Calculated properties

According to r2SCAN on HSE06 geometries, a B dopant on an Al site adjacent to a missing N atom in wurtzite AlN (P6_3mc) (charge +2, spin 1/2, about Cs symmetry, nucleus: Al with 3 N at 1.82 to 1.83 Å, 3.45 Å from the atom with the most spin) (remark: the isotropic part lacks core polarization) has a ²⁷Al isotropic hyperfine coupling constant of 11.3 MHz and an axial part b of the aluminum-27 hyperfine interaction (A∥ = A_iso + 2b) of 6.85 MHz.